Computed values

titanium in place of an ruthenium atom in amorphous Ru37Ta37N26, site-averaged by r2SCAN (remark: not checked against measurements; a learned potential made the glass; only 1 site gave a value; sites were chosen for an easy hop of the host's atom) → migration barrier into a neighboring Ru vacancy 0.74 eV
gold in place of an ruthenium atom in amorphous Ru37Ta37N26, site-averaged by r2SCAN (remark: not checked against measurements; a learned potential made the glass; only 1 site gave a value; sites were chosen for an easy hop of the host's atom) → migration barrier into a neighboring Ru vacancy 0.16 eV, difference in vacancy-mediated diffusion activation energy from Ru self-diffusion, taken as barrier difference less vacancy binding energy -0.84 eV
copper in place of an ruthenium atom in amorphous Ru72B28, site-averaged by PBEsol on r²SCAN geometries (remark: not checked against measurements; a learned potential made the glass; sites were chosen for an easy hop of the host's atom) → migration barrier into a neighboring Ru vacancy 0.41 eV
tungsten in place of an ruthenium atom in amorphous Ru72B28, site-averaged by RPBE on r²SCAN geometries (remark: not checked against measurements; a learned potential made the glass; other atoms move most in some hops; sites were chosen for an easy hop of the host's atom) → migration barrier into a neighboring Ru vacancy 0.72 eV
aluminum in place of an ruthenium atom in amorphous Ru50Zr50, site-averaged by r2SCAN (remark: not checked against measurements; a learned potential made the glass; sites were chosen for an easy hop of the host's atom) → migration barrier into a neighboring Ru vacancy 1.31 eV